Compound  System  Functional  Remark  ΔE_sub of Y relative to the most stable Y state there [eV]  Energy of the Y–vacancy complex on Rh sites above the most stable Y configuration there [eV]
interfacial diffusion of Y along the Ti-terminated Rh(111)–TiN(111) coincidence boundary  surface cell ratio 16:13, misorientation 13.9°, ε1 = -0.4% and ε2 = -0.4% in TiN  RPBE  the same calculation in r2SCAN missed its lab check; an idealized interface  0.00  0.89